Task: estimate the PBEsol result for neutral antisite germanium on the tin sublattice (Ge_Sn) (site 4 of 5) in trigonal Sn5Ge2Si5 (P3m1, #156) (supercell size: 36 atoms).
Answer: electronic density of states near the Fermi level (within about 0.4 eV) 0.115 states/eV per atom